Computed values

Within PBE+D3(BJ), a two-dimensional crystal of titanium tin selenide (TiSnSe4) (C2/m) (2-layer slab) is found to have a density of states within about 0.2 eV of the Fermi level of 0.226 states/eV per atom.
The (010) facet of Ta3CN2 (Ama2) (13.6-Å-thick slab) was studied in DFT-PBE, where its density of states within about 0.2 eV of the Fermi level equals 0.380 states/eV per atom.
Within DFT-PBEsol, the (010) facet of hafnium zirconium nitride (HfZr2N3) (Immm) (9.1-Å-thick slab) is found to have a density of states within about 0.2 eV of the Fermi level of 0.412 states/eV per atom.
A two-dimensional crystal of SbGaSe2Te (C2/m) (1 monolayer) was studied in r²SCAN+rVV10, where its density of states within about 0.2 eV of the Fermi level equals 0.280 states/eV per atom.
A two-dimensional crystal of ordered Hf0.5Zr0.5Se1.5Te0.5 (Pm) (3-layer slab) was studied in r²SCAN+rVV10 (remark: doubtful), where its density of states within about 0.2 eV of the Fermi level equals 0.069 states/eV per atom.
Within DFT-PBEsol, intermetallic HfZr2Ni3Al3 (Amm2) is found to have a density of states within about 0.2 eV of the Fermi level of 0.454 states/eV per atom.
The (110) facet of intermetallic Fe2Co2PtNi (P4/mmm) (4.1-Å-thick slab) was studied in DFT-PBEsol, where its density of states within about 0.2 eV of the Fermi level equals 0.784 states/eV per atom and its largest spin moment on one atom equals 3.023 μB.
The (110) facet of CsCl-type ScAg (12.0-Å-thick slab) was studied in revPBE, where its density of states within about 0.2 eV of the Fermi level equals 0.980 states/eV per atom.
Within DFT-PBEsol, a thin film exposing the (111) face of intermetallic Zr3Cd (~8 Å thick) is found to have a density of states within about 0.2 eV of the Fermi level of 1.512 states/eV per atom.
A thin film exposing the (0001) face of intermetallic Mn3Ir (~8 Å thick, outermost Mn replaced by Mg) was studied in DFT (LDA), where its density of states within about 0.2 eV of the Fermi level equals 0.916 states/eV per atom.
Within DFT-PBEsol, the (001) facet of intermetallic VW2 (Fmmm) (13.0-Å-thick slab) is found to have a density of states within about 0.2 eV of the Fermi level of 0.696 states/eV per atom.
The (111) facet of copper (16.8-Å-thick slab) was studied in revPBE, where its density of states within about 0.2 eV of the Fermi level equals 0.322 states/eV per atom.
Within optB86b-vdW, the (001) facet of zirconium tantalum carbide (ZrTa2C3) (Immm) (19.3-Å-thick slab) is found to have a density of states within about 0.2 eV of the Fermi level of 0.304 states/eV per atom.
zinc-blende Sn0.5Ge0.5 was studied in DFT-PBE (remark: doubtful), where its density of states within about 0.2 eV of the Fermi level equals 0.051 states/eV per atom.
Within DFT-PBEsol, the (010) facet of TiGeSi (Fdd2) (4.3-Å-thick slab) is found to have a density of states within about 0.2 eV of the Fermi level of 0.757 states/eV per atom.
A sheet of 3R-NbSe2 (R3m) (4 layers) was studied in DFT (r2SCAN), where its density of states within about 0.2 eV of the Fermi level equals 0.843 states/eV per atom.
Within DFT (r2SCAN), intermetallic AlWMo (I4mm) is found to have a density of states within about 0.2 eV of the Fermi level of 0.740 states/eV per atom and a mean Fermi velocity of 3.728 10⁵ m/s.
The (001) facet of B1 scandium antimonide (8.8-Å-thick slab) was studied in RPBE, where its density of states within about 0.2 eV of the Fermi level equals 0.173 states/eV per atom.
The (100) facet of beta-tin (I41/amd) (14.5-Å-thick slab) was studied in r²SCAN+SOC, where its density of states within about 0.2 eV of the Fermi level equals 0.475 states/eV per atom.
hcp titanium was studied in DFT-PBE, where its density of states within about 0.2 eV of the Fermi level equals 1.093 states/eV per atom and its mean Fermi velocity equals 2.707 10⁵ m/s.
The (100) facet of MnP-type tungsten phosphide (11.4-Å-thick slab) was studied in DFT (LDA), where its density of states within about 0.2 eV of the Fermi level equals 0.467 states/eV per atom.
cobalt zirconium silicide (Co2ZrSi2) (I4/mmm) was studied in DFT-PBEsol, where its density of states within about 0.2 eV of the Fermi level equals 0.494 states/eV per atom.
Within DFT-PBEsol, the (100) facet of iron cobalt silicide (FeCoSi4) (C2/m) (12.3-Å-thick slab) (remark: doubtful) is found to have a density of states within about 0.2 eV of the Fermi level of 0.610 states/eV per atom.
fluorite-type platinum dialuminide was studied in PBEsol+SOC, where its density of states within about 0.2 eV of the Fermi level equals 0.392 states/eV per atom and its mean Fermi velocity equals 9.420 10⁵ m/s.
The (11-20) facet of TiP-type zirconium monoarsenide (P63/mmc) (3.8-Å-thick slab) was studied in DFT (LDA), where its density of states within about 0.2 eV of the Fermi level equals 0.552 states/eV per atom.
Within DFT-PBEsol, 4H-silver (P63/mmc) is found to have a density of states within about 0.2 eV of the Fermi level of 0.273 states/eV per atom and a mean Fermi velocity of 13.54 10⁵ m/s.
Within DFT-PBEsol, the (001) facet of iron titanium sulfide (FeTi2S4) (C2/m) (5.0-Å-thick slab) (remark: doubtful) is found to have a density of states within about 0.2 eV of the Fermi level of 0.683 states/eV per atom.
Within AM05, the (11-20) facet of ordered TaAs0.5P0.5 (P-6m2) (8.3-Å-thick slab) is found to have a density of states within about 0.2 eV of the Fermi level of 0.452 states/eV per atom.
Within DFT (LDA), the (11-20) surface of NiAs-type CrSb (P63/mmc) (5.9 Å film) is found to have a density of states within about 0.2 eV of the Fermi level of 0.623 states/eV per atom, a spin polarisation near the Fermi level of 37.97 % and a largest spin moment on one atom of 3.764 μB.
The (010) facet of ZrGa2-type TiAl2 (18.2-Å-thick slab) was studied in DFT (r2SCAN), where its density of states within about 0.2 eV of the Fermi level equals 0.424 states/eV per atom.
The (100) facet of intermetallic NbMo2 (Fmmm) (4.8-Å-thick slab) was studied in DFT (r2SCAN), where its density of states within about 0.2 eV of the Fermi level equals 1.360 states/eV per atom.
Within optB86b-vdW, the (010) facet of ordered PdGe0.5Si0.5 (Pmc21) (6.3-Å-thick slab) (remark: doubtful) is found to have a density of states within about 0.2 eV of the Fermi level of 0.330 states/eV per atom.